DFT results

We ran HSE06-D3(BJ)//r2SCAN+rVV10 on the reaction O-H* + Ru(EtCp)2 → O-Ru(EtCp)* + EtCpH (Ru(EtCp)2 = bis(ethylcyclopentadienyl)ruthenium) at a full inhibitor layer of (dimethylamino)dimethyl(3,3,3-trifluoropropyl)silane (bound by SiMe2(C2H4CF3)(NMe2) + H* → SiC5H10F3* + C2H7N; 2.1 per nm²) on amorphous SiO2 with 4.1 OH per nm² (1.45 nm² cell) (remark: not checked against measurements; one patch of a glass that a learned potential made; the slab has a lower form) and found that its reaction energy (from the separated reactants to the adsorbed products) is 1.67 eV.

When the reaction Ru(CO)3(dmbd·H)* + H2 → RuH(CO)3* + dmbd·H2 on TiN(111), with a full layer of O in the places of the next N, and H on one O in three, carrying the product of O-H* + Ru(dmbd)(CO)3 → O-Ru(CO)3(dmbd·H)* (A = 0.93 nm² per cell) is calculated with RPBE//r2SCAN+rVV10 (remark: not checked against measurements; the reference surface relaxed to a lower form), the reaction energy (from the separated reactants to the separated products) is -0.06 eV.

When the reaction O-H* + Si2H6 → O-SiH3* + SiH4 on amorphous HfO₂ with 6.7 OH/nm² (A = 1.19 nm² per cell) is calculated with ωB97M-V//r2SCAN+rVV10 (remark: not checked against measurements; one patch of a glass that a learned potential made), the reaction energy (from the separated reactants to the adsorbed products) is -1.65 eV, the reaction energy (from the separated reactants to the separated products) is -1.16 eV and the desorption energy of the gaseous product is 0.49 eV.

When the reaction Ru(EtCp)2 → C14H17Ru* + H* (by C-H scission; Ru(EtCp)2 = bis(ethylcyclopentadienyl)ruthenium) at a full inhibitor layer of bis(dimethylamino)dimethylsilane (bound by SiMe2(NMe2)2 + H* → SiC4H12N* + C2H7N; 2.0 per nm²), less one molecule per cell, on a-MoO₃ with 4.1 OH/nm² (Mo native oxide model) (A = 1.46 nm² per cell) is calculated with optB88-vdW//r2SCAN+rVV10 (remark: not checked against measurements; one patch of a glass that a learned potential made), the reaction energy (from the separated reactants to the adsorbed products) is -0.56 eV.

When the reaction AlCl3 → AlCl* + Cl* + Cl* on bare Mo(110) (1.12 nm² cell) is calculated with optB88-vdW//r2SCAN+rVV10 (remark: not checked against measurements), the reaction energy (from the separated reactants to the adsorbed products) is -3.43 eV.

When the reaction C5H7N2* + H2 → IMe + H* at a full inhibitor layer of 1,3-dimethylimidazol-2-ylidene (bound by IMe → C5H7N2* + ½ H2; 3.8 per nm²) on clean (0001) surface of ruthenium (A = 1.57 nm² per cell) is calculated with RPBE//r2SCAN+rVV10 (remark: r2SCAN+rVV10 missed its lab check on layers' densities and losses), the reaction energy (from the separated reactants to the adsorbed products) is 0.06 eV, the reaction energy (from the separated reactants to the separated products) is -1.08 eV, the reaction energy (from the separated reactants to the separated products, with the surface annealed) is -1.19 eV and the desorption energy of the gaseous product is -1.13 eV.

We ran r2SCAN+rVV10 on the reaction HfCl4 → HfCl3* + Cl* at a full inhibitor layer of butyltrihydroxysilane (bound by Si(nBu)(OH)3 → SiC4H11O3* + ½ H2; 5.4 per nm²) on bare Cu(111) (1.48 nm² cell) (remark: not checked against measurements; includes a rearrangement of the surface; other bonds change too; the reference layer relaxed to a lower form) and found that its reaction energy (from the separated reactants to the adsorbed products) is 0.20 eV.

When the reaction O-H* + Mo(PhEt)2 → O-Mo(PhEt)(PhEt·H)* (Mo(PhEt)2 = bis(ethylbenzene)molybdenum) on wurtzite CoO(0001) with 5.7 bridging OH per nm² (a model of cobalt's native oxide) (1.40 nm² cell) is calculated with optB88-vdW//r2SCAN+rVV10 (remark: not checked against measurements; this method nearly closes the oxide's gap), the reaction energy (from the separated reactants to the adsorbed products) is -0.30 eV.